With PBEsol ΔSCF on r2SCAN+rVV10 geometries, we obtain for a Si atom (bonded to N and 3 C; one of 2 alike) of intact adsorbed SiMe3(NHSiMe3) on Ir(111), with a quarter layer of O in fcc hollows (2×2) (coverage 0.98 per nm²) (remark: not checked against measurements) a core-level Si 2p3/2 binding-energy shift (relative to Si bonded to N and 3 C in gaseous SiMe3(NHSiMe3), after adding the adsorbate-free surface's work function) of -0.42 eV.

Calculations on the gas-phase ion-pair formation e⁻ + AsH2(NMe2) → AsH(NMe2)⁺ + H⁻ + e⁻ with B2GP-PLYP-D3(BJ)//ωB97X-D3(BJ) (remark: not checked against measurements) yield a thermochemical threshold at 0 K of 8.93 eV.

Calculations on the removal of one surface atom as GeI4(g) on partially I-substituted Ge(111):H (one H per top Ge atom, 7.2 H nm⁻² exchanged for I) (surface unit cell of 1.25 nm²) with RPBE//r2SCAN+rVV10 (remark: not checked against measurements; an upper bound) yield an E_removal (easiest site found, any ligands from the surface) of 1.12 eV.

With r2SCAN, we obtain for a Zn atom (bonded to 3 O; to 4 O without the defect; 3.56 Å from the defect) at an O vacancy holding one H (charge +1; as H on metal; the missing O was bonded to 4 Zn; nearest metals Zn at 1.7 Å, Zn at 2.1 Å, Zn at 2.8 Å, Zn at 3.2 Å and Zn at 3.6 Å) in amorphous Ga-Zn oxide (Ga:Zn = 1:5) (remark: such values missed their lab check; a learned potential made the glass; includes a lasting rearrangement of the glass) a C_Q(⁶⁷Zn) of 47.9 MHz and an asymmetry parameter of the nuclear quadrupole interaction of 0.62.

Calculations on an O atom (bonded to 2 In and 1 Ga; 1.91 Å from the defect) at interstitial H (charge -1; as a hydroxyl; nearest metals Zn at 2.4 Å, In at 2.6 Å, In at 2.6 Å, In at 2.9 Å and Zn at 3.2 Å) in InGaZnO4 (amorphous, low density, 4.75 g/cm³) with r2SCAN (remark: not checked against measurements; a learned potential made the glass; it may ionize in a larger cell; metals trap two of the electrons, and in HSE06 such forms are almost never as stable as charge +1; without the cell's charged background, about 0.2 eV higher per unit of positive charge; with the core hole its sign may differ) yield an initial-state chemical shift of the O 1s binding energy from its mean in the defect-free film of -0.31 eV and a defect-induced initial-state shift in the O 1s binding energy of the same atom of -0.42 eV.

With PBE0-D3(BJ)/SMD//B3LYP-D4, we obtain for the aqueous cleavage of the Si-N bond of Si(NH2)2F-NHSiH3 (a cluster model of silicon nitride) by NH2OH (by its O) (associative pathway, 3 additional explicit waters, etchant concentration 1 mol/L) (remark: this method missed its lab check) a G(product complex) − G(separated reactants) at 25 °C of -23.9 kJ mol⁻¹.

Calculations on an N atom (in N2; bonded to N, and to Co of the surface) of reacted N2O (split into N2 (on Co) and O (on Co)) on adsorbate-free Co(0001) (surface coverage 1.19 nm⁻²) with r2SCAN ΔSCF on r2SCAN+rVV10 geometries (remark: not checked against measurements; other products may be lower) yield a N 1s core-level shift vs. N-bonded N in gaseous N2O (adsorbate-free surface work function added to the binding energy) of -3.39 eV, an initial-state N 1s CLS vs N bonded to N in N2O(g), with the adsorbate-free surface work function Φ added of 1.05 eV and a N 1s binding-energy shift due to final-state effects (relative to N bonded to N in N2O gas, with the adsorbate-free surface's work function added) of -4.44 eV.

With ωB97M-V//ωB97X-D3(BJ), we obtain for the gas-phase dissociative ionization e⁻ + GaMe2(vinyl) → GaMe(vinyl) + CH3⁺ + 2 e⁻ (remark: not checked against measurements) a thermochemical threshold at 0 K of 13.00 eV.

Calculations on H atom transfer from adsorbed SiHI2 to the Si-terminated NbSi2(10-12) surface, leaving SiI2* with harmonic transition-state theory on rev-vdW-DF2 (remark: this method missed its lab check on barriers; the surface itself rearranges) yield a log10 of the backward rate constant in site⁻¹ s⁻¹ at 300 °C and unit coverages of 8.4.

Calculations on a substitutional Y impurity at the Ga site in beta-Ga2O3 (C2/m) (1 × 10²⁰ charge-neutral defects per cm³ on octahedral gallium sites) with HSE06 (partly with r2SCAN force constants) + T-matrix and Boltzmann transport (remark: the same calculation in r2SCAN missed its lab check) yield an average phonon-defect scattering rate at 1.5 THz due to force-constant changes only of 1.3 ns⁻¹, an average phonon-defect scattering rate at 2 THz due to force-constant changes only of 6.5 ns⁻¹, an average phonon-defect scattering rate at 3 THz due to force-constant changes only of 68 ns⁻¹, an average phonon-defect scattering rate at 4 THz due to force-constant changes only of 63 ns⁻¹ and an average phonon-defect scattering rate at 6 THz due to force-constant changes only of 43 ns⁻¹.

With r2SCAN on r2SCAN+rVV10 geometries, we obtain for a surface O atom (bonded to 3 Hf, and to Mo of the adsorbate; 1.2 Å below the adsorbate-free surface's top heavy atom) beside the adsorbed product of the step MoO2Cl2 → MoO2Cl* + Cl* on bare monoclinic-phase HfO2 (-111) substrate (surface coverage 0.76 nm⁻²) (remark: the product may have lower forms) a ground-state QTAIM charge of O of -1.30 e and a Bader charge of O with the core hole (hole charge included) of -0.82 e.

Calculations on Pt5 cluster on Ta(110) (best structure from the search, no reaction with the substrate) with r2SCAN+rVV10 (remark: this method missed its lab check) yield an energy gain per atom on clustering of isolated adatoms (positive if clustering is favourable) of -0.02 eV, an energy to remove one atom from the cluster as an isolated adatom of 0.02 eV, an energy per atom relative to the bulk metal of -1.44 eV, an E_b/n relative to isolated gas-phase atoms (positive = bound) of 7.55 eV and an E_frag (3 + 2 atoms, fragments adsorbed) of 0.18 eV.